When the gas-phase reaction ReBr3 → ReBr2 + Br is calculated with a collision-limit estimate on ωB97M(2)//PBE0-D3(BJ) (remark: not checked against measurements), the log10 of an upper bound on the high-pressure rate constant in s⁻¹ at 200 °C is -13.7, the log10 of an upper bound on the high-pressure rate constant in s⁻¹ at 300 °C is -8.6 and the log10 of an upper bound on the high-pressure rate constant in s⁻¹ at 400 °C is -5.1.
We ran a collision-limit estimate on r2SCAN-D4//PBE0-D3(BJ) on the gas-phase reaction RuCpI(CO)2 → RuCp(CO)2 + I (remark: not checked against measurements) and found that its log10 of an upper bound on the high-pressure rate constant in s⁻¹ at 200 °C is -8.7, its log10 of an upper bound on the high-pressure rate constant in s⁻¹ at 300 °C is -4.2 and its log10 of an upper bound on the high-pressure rate constant in s⁻¹ at 400 °C is -1.0.
When the gas-phase reaction BCl2(NH2) → BCl2 + NH2 is calculated with a collision-limit estimate on CCSD(T)//PBE0-D3(BJ) (remark: not checked against measurements), the log10 of an upper bound on the high-pressure rate constant in s⁻¹ at 200 °C is -42.9, the log10 of an upper bound on the high-pressure rate constant in s⁻¹ at 300 °C is -32.1 and the log10 of an upper bound on the high-pressure rate constant in s⁻¹ at 400 °C is -24.6.
We ran a collision-limit estimate on ωB97M-V//PBE0-D3(BJ) on the gas-phase reaction [Al(SiH3)3]2 → 2 Al(SiH3)3 (remark: not checked against measurements) and found that its log10 of an upper bound on the high-pressure rate constant in s⁻¹ at 200 °C is 9.0, its log10 of an upper bound on the high-pressure rate constant in s⁻¹ at 300 °C is 11.1 and its log10 of an upper bound on the high-pressure rate constant in s⁻¹ at 400 °C is 12.6.
We ran a collision-limit estimate on ωB97M(2)//PBE0-D3(BJ) on the gas-phase reaction GaMe2(CH2tBu) → GaMe2 + CH2tBu (remark: not checked against measurements) and found that its log10 of an upper bound on the high-pressure rate constant in s⁻¹ at 200 °C is -14.6, its log10 of an upper bound on the high-pressure rate constant in s⁻¹ at 300 °C is -8.6 and its log10 of an upper bound on the high-pressure rate constant in s⁻¹ at 400 °C is -4.4.
When the gas-phase reaction Sc(dmamp)3 → Sc(dmamp)2 + dmamp (dmamp: 1-dimethylamino-2-methyl-2-propoxo) is calculated with a collision-limit estimate on PBE0-D3(BJ) (remark: not checked against measurements; the functionals disagree widely), the log10 of an upper bound on the high-pressure rate constant in s⁻¹ at 200 °C is -32.5, the log10 of an upper bound on the high-pressure rate constant in s⁻¹ at 300 °C is -22.9 and the log10 of an upper bound on the high-pressure rate constant in s⁻¹ at 400 °C is -16.2.
When the gas-phase reaction ReO3F → ReO3 + F is calculated with a collision-limit estimate on ωB97M-V//PBE0-D3(BJ) (remark: not checked against measurements), the log10 of an upper bound on the high-pressure rate constant in s⁻¹ at 200 °C is -38.9, the log10 of an upper bound on the high-pressure rate constant in s⁻¹ at 300 °C is -29.1 and the log10 of an upper bound on the high-pressure rate constant in s⁻¹ at 400 °C is -22.1.
When the gas-phase reaction MoO2Cl2(thf) → MoO2Cl2 + THF (thf: tetrahydrofuran) is calculated with a collision-limit estimate on CCSD(T)//PBE0-D3(BJ) (remark: not checked against measurements), the log10 of an upper bound on the high-pressure rate constant in s⁻¹ at 200 °C is 11.9 and the log10 of an upper bound on the high-pressure rate constant in s⁻¹ at 300 °C is 13.1.
When the gas-phase reaction InMe3(NCMe) → InMe3 + MeCN (NCMe: acetonitrile) is calculated with a collision-limit estimate on PBE0-D3(BJ) (remark: not checked against measurements; at the collision or kT/h limit), the log10 of an upper bound on the high-pressure rate constant in s⁻¹ at 300 °C is 13.1.
When the gas-phase reaction Ga(CH2Ph)Cl2 → GaCl2 + CH2Ph is calculated with a collision-limit estimate on ωB97M-V//PBE0-D3(BJ) (remark: not checked against measurements), the log10 of an upper bound on the high-pressure rate constant in s⁻¹ at 200 °C is -9.3, the log10 of an upper bound on the high-pressure rate constant in s⁻¹ at 300 °C is -4.2 and the log10 of an upper bound on the high-pressure rate constant in s⁻¹ at 400 °C is -0.7.
We ran a collision-limit estimate on CCSD(T)//PBE0-D3(BJ) on the gas-phase reaction MoO2Br2 → MoOBr2 + O (remark: not checked against measurements) and found that its log10 of an upper bound on the high-pressure rate constant in s⁻¹ at 200 °C is -46.6, its log10 of an upper bound on the high-pressure rate constant in s⁻¹ at 300 °C is -35.3 and its log10 of an upper bound on the high-pressure rate constant in s⁻¹ at 400 °C is -27.4.
We ran a collision-limit estimate on CCSD(T)//PBE0-D3(BJ) on the gas-phase reaction [InCl2(OAc)]2 → 2 InCl2(OAc) (remark: not checked against measurements) and found that its log10 of an upper bound on the high-pressure rate constant in s⁻¹ at 200 °C is 7.7, its log10 of an upper bound on the high-pressure rate constant in s⁻¹ at 300 °C is 9.7 and its log10 of an upper bound on the high-pressure rate constant in s⁻¹ at 400 °C is 11.1.
We ran a collision-limit estimate on ωB97M-V//PBE0-D3(BJ) on the gas-phase reaction InMe2(iPr) → InMe2 + iPr (remark: not checked against measurements) and found that its log10 of an upper bound on the high-pressure rate constant in s⁻¹ at 200 °C is -5.9, its log10 of an upper bound on the high-pressure rate constant in s⁻¹ at 300 °C is -1.6 and its log10 of an upper bound on the high-pressure rate constant in s⁻¹ at 400 °C is 1.5.
When the gas-phase reaction AuCl(PF3) → AuCl + PF3 is calculated with a collision-limit estimate on CCSD(T)//PBE0-D3(BJ) (remark: not checked against measurements), the log10 of an upper bound on the high-pressure rate constant in s⁻¹ at 200 °C is -6.7, the log10 of an upper bound on the high-pressure rate constant in s⁻¹ at 300 °C is -2.3 and the log10 of an upper bound on the high-pressure rate constant in s⁻¹ at 400 °C is 0.7.
We ran a collision-limit estimate on ωB97M-V//PBE0-D3(BJ) on the gas-phase reaction [BH2Br]2 → 2 BH2Br (remark: not checked against measurements) and found that its log10 of an upper bound on the high-pressure rate constant in s⁻¹ at 200 °C is 8.3, its log10 of an upper bound on the high-pressure rate constant in s⁻¹ at 300 °C is 10.1 and its log10 of an upper bound on the high-pressure rate constant in s⁻¹ at 400 °C is 11.3.
We ran a collision-limit estimate on ωB97M(2)//PBE0-D3(BJ) on the gas-phase reaction AsHCl2 → AsCl2 + H (remark: not checked against measurements) and found that its log10 of an upper bound on the high-pressure rate constant in s⁻¹ at 200 °C is -13.9, its log10 of an upper bound on the high-pressure rate constant in s⁻¹ at 300 °C is -8.6 and its log10 of an upper bound on the high-pressure rate constant in s⁻¹ at 400 °C is -4.9.
We ran a collision-limit estimate on r2SCAN-D4//PBE0-D3(BJ) on the gas-phase reaction CaMe2 → CaMe + Me (remark: not checked against measurements) and found that its log10 of an upper bound on the high-pressure rate constant in s⁻¹ at 200 °C is -4.8, its log10 of an upper bound on the high-pressure rate constant in s⁻¹ at 300 °C is -1.1 and its log10 of an upper bound on the high-pressure rate constant in s⁻¹ at 400 °C is 1.5.
We ran a collision-limit estimate on ωB97M-V//PBE0-D3(BJ) on the gas-phase reaction Co(SiH3)(CO)4 → Co(CO)4 + SiH3 (remark: not checked against measurements) and found that its log10 of an upper bound on the high-pressure rate constant in s⁻¹ at 200 °C is -5.9, its log10 of an upper bound on the high-pressure rate constant in s⁻¹ at 300 °C is -1.5 and its log10 of an upper bound on the high-pressure rate constant in s⁻¹ at 400 °C is 1.5.
When the gas-phase reaction [BH2(NEt2)]2 → 2 BH2(NEt2) is calculated with a collision-limit estimate on ωB97M-V//PBE0-D3(BJ) (remark: not checked against measurements; at the collision or kT/h limit), the log10 of an upper bound on the high-pressure rate constant in s⁻¹ at 300 °C is 13.1.
We ran a collision-limit estimate on r2SCAN-D4//PBE0-D3(BJ) on the gas-phase reaction Cu(tfac)2 → Cu(tfac) + tfac (tfac: trifluoroacetylacetonato) (remark: not checked against measurements) and found that its log10 of an upper bound on the high-pressure rate constant in s⁻¹ at 200 °C is -16.3, its log10 of an upper bound on the high-pressure rate constant in s⁻¹ at 300 °C is -9.8 and its log10 of an upper bound on the high-pressure rate constant in s⁻¹ at 400 °C is -5.2.
We ran a collision-limit estimate on r2SCAN-D4//PBE0-D3(BJ) on the gas-phase reaction TiCp(NEtMe)3 → TiCp(NEtMe)2 + NEtMe (remark: not checked against measurements) and found that its log10 of an upper bound on the high-pressure rate constant in s⁻¹ at 200 °C is -8.8, its log10 of an upper bound on the high-pressure rate constant in s⁻¹ at 300 °C is -3.6 and its log10 of an upper bound on the high-pressure rate constant in s⁻¹ at 400 °C is 0.0.
When the gas-phase reaction BMe2(OSiMe3) → BMe2 + OSiMe3 is calculated with a collision-limit estimate on CCSD(T)//PBE0-D3(BJ) (remark: not checked against measurements), the log10 of an upper bound on the high-pressure rate constant in s⁻¹ at 200 °C is -49.7, the log10 of an upper bound on the high-pressure rate constant in s⁻¹ at 300 °C is -37.5 and the log10 of an upper bound on the high-pressure rate constant in s⁻¹ at 400 °C is -29.0.
When the gas-phase reaction BBr3(SMe2) → BBr3 + Me2S is calculated with a collision-limit estimate on ωB97M(2)//PBE0-D3(BJ) (remark: not checked against measurements), the log10 of an upper bound on the high-pressure rate constant in s⁻¹ at 200 °C is 9.4, the log10 of an upper bound on the high-pressure rate constant in s⁻¹ at 300 °C is 10.9 and the log10 of an upper bound on the high-pressure rate constant in s⁻¹ at 400 °C is 12.0.
We ran a collision-limit estimate on ωB97M-V//PBE0-D3(BJ) on the gas-phase reaction NbOI3 → NbOI2 + I (remark: not checked against measurements; unsure, as CCSD(T) disagrees) and found that its log10 of an upper bound on the high-pressure rate constant in s⁻¹ at 200 °C is -12.0, its log10 of an upper bound on the high-pressure rate constant in s⁻¹ at 300 °C is -6.9 and its log10 of an upper bound on the high-pressure rate constant in s⁻¹ at 400 °C is -3.3.